First-principles data

* B4Co3Fe5 [Cm, #8]: DFT (LDA) spin polarization around the Fermi energy -16.38 %, largest atomic spin magnetic moment 1.646 Bohr magnetons
* fluorite-type CoSi2 [Fm-3m, #225]: DFT (LDA) crystallographic density Dx 5.177 g/cm^3, mean distance to the closest neighbouring atom 2.289 angstrom, lattice constant a 5.286 angstrom, average Co-site bond length (8 nearest neighbors) 2.289 angstrom; vs experiment: density = 4.94 g/cm³ (fluorite, pycnometry), a = 5.36 Å (fluorite, 298 K)
* ScAuGe [P63mc]: PBEsol+SOC (remark: doubtful: the average over energy may be far from the value at the Fermi level itself, and can even change the other way) DOS near EF (about ±0.2 eV) 0.320 states/eV per atom
* TiSi2O6 [C2], -1% biaxial strain in the (100) plane: DFT (r2SCAN) directionally averaged hole effective mass (harmonic mean) 2.774 m_e
* Fe6Si6Ta [P6/mmm, #191]: DFT-PBE (remark: not the ground state) crystallographic density Dx 7.190 g/cm^3, mean distance to the closest neighbouring atom 2.418 angstrom, lattice constant a 4.854 angstrom, lattice parameter c 7.747 angstrom, average Ta-site bond length (20 nearest neighbors) 2.970 angstrom
* N7Ti4V3 [C2/m, #12], +2% uniaxial strain along [100]: DFT-PBEsol DOS near EF (about ±0.4 eV) 0.501 states/eV per atom, E_strain 4.488 meV per atom, applied uniaxial stress (σ > 0 for tension) 7.836 GPa
* ordered Mg0.2Zn0.8S0.6Se0.4 [R3m, #160], +2.4% uniaxial strain along [1-100]: PET-MAD-S 1.6 (machine-learned potential) E_strain 3.012 meV per atom, applied uniaxial stress (σ > 0 for tension) 1.909 GPa
* ordered Mg0.375Cd0.625Te [Pm, #6]: PET-MAD-S 1.6+D3(BJ) (machine-learned potential) modulus of rigidity (Hill average) 11.90 GPa, E_Hill 32.39 GPa, total energy with respect to the Amm2 configuration with 54% unlike-atom pairs 0.525 meV per atom
* BO4V [I-4, #82], +1.6% uniaxial strain along [110]: DFT-PBE me* 2.56 m_e
* Ag3Al2Cu3 [Pm, #6]: DFT (r2SCAN) (remark: doubtful: it includes the strain energy of another functional's geometry) formation energy from the elements 0.0 eV per atom
* P2PbSi [P3m1, #156]: r²SCAN+D3(BJ) (remark: doubtful: it includes the strain energy of another functional's geometry) formation energy from the elements 0.0 eV per atom
* Al3In3N5P [P3m1, #156], +2.4% biaxial strain in the (0001) plane: DFT-PBEsol (remark: doubtful) E_strain 5.531 meV per atom
* ordered YCI0.5Br0.5, two-dimensional (2D) nanosheet, +3% uniaxial strain in its plane, at right angles to a shortest lattice vector, other dimensions held: DFT-PBE mean distance to the closest neighbouring atom 2.226 angstrom, thickness excluding van der Waals radii 6.706 angstrom, d_min(Br–first shell) 2.907 angstrom, maximum distance from Br to its first-shell neighbors 3.141 angstrom
* CaTeO4 [Cmcm]: DFT-PBEsol polycrystalline shear wave velocity 2.217 km/s, θD from elastic constants 298.4 K
* C6Pd [P6/mmm, #191]: DFT (LDA) formation energy from the elements 0.3 eV per atom
* S2SeZn3 [P3m1, #156], P3m1 order with 17% unlike pairs: r²SCAN+D3(BJ) (remark: doubtful: it includes the strain energy of another functional's geometry) total energy with respect to the P3m1 configuration with 33% unlike-atom pairs -0.132 meV per atom